Calculated properties

With DFT (r2SCAN), we obtain for tetragonal HfZrSi2Se8 (I-4m2, No. 119) a harmonic average of the effective mass of holes over crystal directions of 0.867 m_0.
With DFT-PBE, we obtain for tetragonal Hf2ZrSiO8 (I-4m2, No. 119) a harmonic average of the effective mass of holes over crystal directions of 2.707 m_0.
Calculations on orthorhombic strontium calcium titanium oxide (SrCaTi2O6) (Imm2, No. 44) with DFT-PBEsol yield a harmonic average of the effective mass of holes over crystal directions of 1.782 m_0.
Calculations on trigonal Mo2S3Te (P3m1, No. 156) ((0001) plane strained biaxially by -4.5%, remaining dimensions unchanged) with GLLB-SC yield a harmonic average of the effective mass of holes over crystal directions of 0.786 m_0.